According to HSE06, the point defect Ag_Pd in PdSe2 (space group #14) (1-in-12 replacement) (remark: doubtful: it includes the strain energy of another functional's geometry) has an energy of substitution of 3.4 eV.

According to GGA-PBEsol, the point defect Sn_As in Ti2As (space group #62) (1-in-8 replacement) has an energy of substitution of 2.2 eV.

According to HSE06, the point defect v_Nb⁰ (site 2 of 2) in ZrNb4CrC6 (space group #10) (24-site supercell) (remark: not the ground state) has a density of states within about 0.4 eV of the Fermi energy of 0.210 states/eV per atom, a spin polarisation in the vicinity of the Fermi level of 16.79 %, a M_tot per cell of 4.118 μB and a largest local spin magnetic moment μ_spin of 2.458 μB.

At the r2SCAN+D3(BJ) level, the point defect Hf_i⁰ in Hf2Sn2S3Se5 (space group #156) (36-site supercell, all Δμ = 0 relative to the elemental phases) shows a formation enthalpy of -2.1 eV.

According to SCAN+rVV10, Ni3Ge(100) (space group #139) (7.2 Å thick layer) (remark: doubtful: it includes the strain energy of another functional's geometry) has a surface energy per unit area of 2.4 J/m².

According to optB88-vdW, the point defect Ru_In in blue gold (AuIn2) (doped with 12.5% ruthenium) has a density of states within about 0.4 eV of the Fermi energy of 0.593 states/eV per atom, a spin polarisation in the vicinity of the Fermi level of -19.18 % and a largest local spin magnetic moment μ_spin of 1.313 μB.

At the MACE-MPA-0 (machine-learned potential) level, Mg2Y3ScPd6 (space group I4mm) shows a ΔE_f of -0.8 eV atom⁻¹.

At the GGA-PBEsol level, the point defect v_As⁰ (site 1 of 2) in Sc6SbAs3S2 (space group #2) (36-site supercell) shows a density of states within about 0.4 eV of the Fermi energy of 0.381 states/eV per atom.

At the r²SCAN level, Y4SeS2(11-20) (space group #166) (9.6 Å thick layer) shows an average nearest-neighbor distance of 2.708 Å, a z_max − z_min of the slab's atomic positions of 8.222 Å and a minimum interatomic distance of 2.594 Å.

According to PET-OMAD-S (machine-learned potential), a neutral As vacancy in LaZrAs (space group P4/nmm) (24-atom cell, from the pure elements) has a formation enthalpy of 3.9 eV.

According to N12, a two-dimensional crystal of V2O5 (space group #14) (1-layer slab) has an electron effective mass m* of 0.83 mₑ.

At the mBEEF level, the point defect In_Pd in PdAl5 (space group #140) (1-in-8 replacement) shows a density of states within about 0.4 eV of the Fermi energy of 0.252 states/eV per atom.